Calculated properties

Ca2MnSbO6 in P21/m, Fe substituting for Mn, 1 in 4 / LDA (remark: not the ground state) / total spin moment per cell: 17 Bohr magnetons / largest local magnetic moment (spin contribution): 4.029 Bohr magnetons
VRuFePt in No. 47, Pd_Pt, 1-in-8 replacement / GGA-PBEsol (remark: doubtful) / substitutional energy: 0.73 eV